m-hafnium dioxide, Si at the Hf position complexed with Sn at the Hf position, charge -1, spin 1/2, about C1 symmetry, nucleus: Sn with 6 O at 2.05 to 2.44 Å, part of the defect and with the most spin by DD-PBE0 on HSE06 geometries (remark: this charge is never the stable one; the isotropic part lacks core polarization) => isotropic ¹¹⁹Sn hyperfine coupling a -21977 MHz, axial ¹¹⁹Sn hyperfine coupling b (A∥ = a + 2b) -118 MHz
rutile tin(IV) oxide, In at the Sn position complexed with In at the Sn position, charge -1, spin 1/2, about Cs symmetry, nucleus: Sn with 6 O at 2.04 to 2.07 Å, 4.89 Å from the atom with the most spin, mean of 2 alike by HSE06 (remark: the isotropic part lacks core polarization) => isotropic ¹¹⁹Sn hyperfine coupling a 11.2 MHz, axial ¹¹⁹Sn hyperfine coupling b (A∥ = a + 2b) -0.69 MHz